Q: What does DFT-PBEsol give for a neutral germanium vacancy (V_Ge) in Ga2GeMgN4 (I-4, no. 82) (40-atom cell)?
A: The net spin moment of the cell is 4 μB and the largest spin moment on one atom is 0.559 μB.

Q: What does DFT-PBEsol give for a lead-for-gallium substitution (Pb_Ga) (next to 4 N) in AlGaNP (P3m1, no. 156) (25% Pb) (remark: doubtful: the moment doesn't fit the electron count, so bands are partly filled on this k-mesh)?
A: The net spin moment of the cell is 0.501 μB and the largest spin moment on one atom is 0.185 μB.

Task: estimate the DFT-PBE result for a neutral gallium-on-sulfur antisite (Ga_S) in a sheet of gallium(II) sulfide (36-atom cell).
Answer: net spin moment of the cell 1 μB and largest spin moment on one atom 0.266 μB

Task: estimate the PBEsol+U result for a selenium-for-sulfur substitution (Se_S) in manganese sulfide (R-3m, no. 166) (1 in 14).
Answer: net spin moment of the cell 0.000 μB and largest spin moment on one atom 4.431 μB